{"compound": "amorphous HfO2 with 6.7 OH per 100 Å² of surface", "system": "H2O adsorbed on a full inhibitor layer of butanoic acid (bound by nPrCOOH + OH* → C4H7O2* + H2O; 5.0 per nm²), 1.19 nm² cell, gas at 10 Pa", "method": "transition-state theory on optB88-vdW//r²SCAN+rVV10", "remark": "r2SCAN+rVV10 missed its lab check on layers' densities and losses; one patch of a glass that a learned potential made", "log10 of the equilibrium fractional coverage by the intact molecule at 250 °C, ignoring reactions": -5.2}